Calculated properties

Task: estimate the PBEsol result for HfZrO<sub>4</sub> in Pc (-0.5% biaxial strain in the (010) plane).
Answer: volume per atom 11.5 A^3/atom

Q: What does PBE give for Na2KS3 in Amm2?
A: The volume per atom is 25.8 A^3/atom.

Task: estimate the LDA result for Ca<sub>2</sub>CdSnCl<sub>8</sub> in P4mm.
Answer: volume per atom 25.6 A^3/atom

Q: What does PBEsol give for Pb<sub>5</sub>STe<sub>4</sub> in I4/mmm?
A: The volume per atom is 32.0 A^3/atom.